Al4P3As [R3m, #160], -3% strain along [1-100], no Poisson relaxation / DFT-PBE / mean distance to the nearest neighbour 2.366 Å / shortest distance from P to its first shell of neighbours 2.359 Å / longest distance from P to its first shell of neighbours 2.378 Å
Pt3Cd [Pm-3m, #221] / DFT-PBE / density of states within about 0.2 eV of the Fermi level 1.024 states/eV per atom / shear modulus (Hill average) 53.08 GPa / Young's modulus (Hill average) 145.7 GPa / elastic constant C11 234.7 GPa / elastic constant C12 167.7 GPa / elastic constant C44 72.23 GPa
Mn2SeTe, sheet / DFT-PBEsol / mean distance to the nearest neighbour 2.399 Å / height between the outermost atoms 3.299 Å / lattice constant a 3.594 Å / mean distance from the Mn site to its 8 nearest neighbours 2.491 Å
Ta2Nb4C3 [Cm, #8] / SevenNet-0 (machine-learned potential) / bulk modulus 227 GPa